First-principles data

Pt(111) on a TiO2-terminated SrTiO3(001) substrate
functional: r2SCAN+rVV10 with HSE06 band edges
ΦBn: 0.88 eV

interfacial tellurium impurity on silicon lattice sites, TiN(001) on Si(001), at a coverage of 1.35 × 10¹⁴ atoms cm⁻²
functional: DFT-HSE06
remark: a lone dopant may differ; an idealized interface; the same calculation in r2SCAN failed its lab check
n-type Schottky barrier ΦBn: 0.71 eV
Schottky barrier height to p-type material, φBp: 0.44 eV

Zr2InN(0001)/Ag2GeS3(010) Schottky contact
functional: r2SCAN+rVV10 with HSE06 band edges
remark: this method failed a lab check: a barrier's change between two metals on one substrate
ΦBn: 0.14 eV
ΦBp: 1.48 eV

AuSn/SiGe(001)
functional: r2SCAN with HSE06 band edges
remark: this method failed its lab check
ΦBn: 0.79 eV
ΦBp: 0.25 eV

Ti3Ga/GaN(0001)
functional: r2SCAN with HSE06 band edges
remark: this method failed its lab check
ΦBn: 0.83 eV
ΦBp: 2.32 eV

GaTe monolayer supported on Tl(10-10)
functional: r2SCAN+rVV10 with HSE06 band edges
remark: this method failed a lab check: a barrier's change between two contacts, against spectra
ΦBn: 0.41 eV
ΦBp: 1.713 eV

NiMnSb(111)/LaSeF(0001) Schottky contact
functional: r2SCAN+rVV10 with HSE06 band edges
remark: this method failed a lab check: a barrier's change between two metals on one substrate
ΦBn: -0.14 eV
ΦBp: 2.59 eV

Tb/AlGaN2(0001)
functional: r2SCAN with HSE06 band edges
remark: this method failed its lab check; 4f levels left out
ΦBn: 2.68 eV
ΦBp: 1.50 eV

Be_Ga at the NiAl(001)/GaAs(001) interface, at a coverage of 1.56 × 10¹⁴ atoms cm⁻²
functional: DFT-r2SCAN
remark: a lone dopant may differ; an idealized interface; this method failed its lab check on Si and Ge
n-type Schottky barrier ΦBn: 0.82 eV
Schottky barrier height to p-type material, φBp: 0.14 eV

amorphous P0.8Ta0.2O2.5 on 4H-SiC
functional: r2SCAN with hybrid band edges
remark: a learned potential made the glass; this method failed a lab check: barrier for electrons
CBO (insulator relative to the semiconductor): 3.028 eV

C49-TiSi2/CdSe(000-1)
functional: r2SCAN with HSE06 band edges
remark: this method failed a lab check: a barrier's change between two contacts on one III–V crystal; this method failed a lab check: a barrier's change between two nitrides or other such compounds on Si or Ge
ΦBn: -0.41 eV
ΦBp: 1.83 eV

P63/mmc Co(10-11) on I-42d AgInSe2(110)
functional: r2SCAN+rVV10 with HSE06 band edges
remark: this method failed a lab check: a barrier's change between two metals on one substrate
ΦBn: 0.00 eV
ΦBp: 0.88 eV

Sr/AlGaAs2(110)
functional: r2SCAN with HSE06 band edges
remark: this method failed a lab check: a barrier's change between two contacts on one III–V crystal; this method failed a lab check: a barrier's change between two nitrides or other such compounds on Si or Ge
ΦBn: 0.67 eV
ΦBp: 1.07 eV

Os on c-BN(001)
functional: r2SCAN with HSE06 band edges
remark: this method failed its lab check
ΦBn: 3.51 eV
ΦBp: 2.27 eV

amorphous Ga0.9Si0.1O1.55 on GaN
functional: r2SCAN with hybrid band edges
remark: a learned potential made the glass; this method failed a lab check: barrier for electrons
CBO (insulator relative to the semiconductor): 0.651 eV

monolayer phosphorene on Ti(11-20)
functional: r2SCAN+rVV10 with HSE06 band edges
remark: the sheet didn't stay whole; this method failed a lab check: a barrier's change between two contacts, against spectra
ΦBn: 1.404 eV
ΦBp: 0.113 eV